{"compound": "Pd3PtNi6", "space_group": "Pm", "system": "Pm ordering, 18% unlike pairs", "method": "PBEsol+DMFT", "max. instantaneous d moment [μB]": 1.061}